Calculated properties

* amorphous InGaZnO4, Zn atom (bonded to 4 O; 2.86 Å from the defect) at an O vacancy holding one H (charge -1; as H on metal; the missing O was bonded to 3 In and 1 Zn; nearest metals In at 2.1 Å, Zn at 2.3 Å, In at 2.5 Å, In at 2.8 Å and Ga at 3.0 Å): r2SCAN (remark: not checked against measurements; a learned potential made the glass; it may ionize in a larger cell; metals trap two of the electrons, and in HSE06 such forms are almost never as stable as charge +1; includes a lasting rearrangement of the glass; without the cell's charged background, about 0.2 eV higher per unit of positive charge; with the core hole its sign may differ) initial-state Zn 1s binding energy relative to the average for zinc in the defect-free film 0.66 eV, initial-state zinc 1s core-electron binding energy minus that of the same atom without the defect 0.27 eV